First-principles data

## CsK2LiGe2Si2 (Cmcm)
r2SCAN results
formation energy: -0.25 eV per atom

## triclinic Cu5MoO4 (P-1)
r2SCAN results
formation energy: -0.95 eV per atom

## tetragonal Ca3La2Fe2Nb2As2N6S (I4/mmm)
r2SCAN results
formation energy: -1.36 eV per atom

## tetragonal CuPt2ScO6 (P4_2/nnm)
r2SCAN results
formation energy: -1.26 eV per atom